At the r²SCAN+rVV10 level, HfZr2NbO8 [R-3m] (at 5 GPa) (remark: doubtful) shows a mean density of states in a window of roughly ±0.4 eV centred on E_F of 0.320 states/eV per atom.